r2SCAN+rVV10 gives a freestanding (100)-oriented film of SnO2 in the α-PbO2 structure (Pbcn, 6 cation layers thick) (Miller indices referred to a 4.7 × 5.7 × 5.2 Å cell, 2 HF adsorbed per 30 Å² surface cell on each side) (remark: not checked against measurements) a layer-averaged cation Bader charge (cation layer 1 from the surface, mean of top and bottom) of 2.64 e, a layer-averaged cation Bader charge (cation layer 2 from the surface, mean of top and bottom) of 2.60 e and a layer-averaged cation Bader charge (cation layer 3 from the surface, mean of top and bottom) of 2.59 e.

RPBE predicts that an ordered alloy with Pb substituting for 1 of 16 Ge atoms in Ge in Fd-3m, cubic (F-43m Ge15Pb cell, zero net charge, [111] tensile loading, transverse and shear stresses relaxed) (remark: not checked against measurements; earlier instabilities weren't tested) has an ideal tensile strength σ_ideal at the first Cauchy stress maximum of 8.96 GPa, an engineering tensile strain at peak stress of 15 % and a relative change in theoretical tensile strength σth vs. the pure host of -17.8 %.

r2SCAN-D4/SMD//B3LYP-D4 with no outer waters predicts that the aqueous conversion of [Fe(C5H7O2)(OH)(H2O)3]⁺ (octahedral, sextet, ligand bound by 2 carbonyl O) to [Fe(C5H7O2)(OH)(H2O)2]⁺ (trigonal bipyramidal, sextet, ligand bound by 2 carbonyl O) (balanced by liquid water; ligand, in any protonation state: acetylacetonate) (remark: not checked against measurements) has a standard Gibbs free energy change at 25 °C of 8.9 kJ/mol.

HSE06-D3(BJ)//r2SCAN+rVV10 predicts that the etch step (*Si)2(*SiH)SiF + HF(g) → (*Si)(*SiH)SiF2 + *SiH (HF breaking the Si-Si back bond; biaxially strained by -2%) on H-Si(100) surface (2×1, 1 H on each dimer atom) (computational cell spanning 1.14 nm² in the surface plane) (remark: not checked against measurements) has a binding energy of the reactant to the surface (negative if bound) of -0.32 eV and a ΔE (separated reactants → product) of -0.56 eV.

r2SCAN-D4/SMD//B3LYP-D4 gives the aqueous cleavage of the B-N bond of B(OH)2-NHBH2 (a cluster model of boron nitride) by acid hydrolysis with H3O⁺ (3 added explicit waters, c(etchant) = 1 mol/L, along the associative path) (remark: this method missed its lab check; in ωB97M-V/SMD it lies below a neighboring minimum, so is no barrier from that side; probably too high, as the hydronium must stay beside the bond) a free energy of the third transition state (B-N bond breaking with hydrogen transfer) with respect to the isolated reactants at 25 °C of 64.8 kJ/mol.

r2SCAN molecular dynamics predicts that one impact of a neutral 25 eV H atom on bare Cu(111) (incident along the normal, on a line that passes 0.71 Å from Cu at the top and 1.90 Å from Cu at the top, slab at 0 K, depths below the host's highest atom, negative above it) (remark: the total energy wasn't well conserved; one trajectory, not a mean; leaves out the loss to the electrons, which may be larger) has a ΔE_pot at 26.6 fs of -0.41 eV and a ΔE_pot at 67.2 fs of 0.80 eV.

DD-RSH-CAM gives Cl on O's site in cubic Y2O3 in Ia-3 (remark: a lower state may be missing; the carriers may be the host's own; a charge may not be stable; the host's gap may be too wide; this method missed its lab check) an E(0/−) - E_VBM of 6.59 eV and an E_CBM - E(0/−) of 0.49 eV.

ωB97M-V/C-PCM//B3LYP-D4 gives the aqueous cleavage of the Ge-O bond of Ge(GeH3)3-OH (a cluster model of germanium) by H2O2 (keeping its O-O bond) (3 further explicit waters, etchant at 1 mol/L, associative path) (remark: this method missed its lab check; the change with temperature is unreliable) a lg(k/s⁻¹) per bond from Eyring theory at 80 °C and c(etchant) = 1 mol/L of -5.6.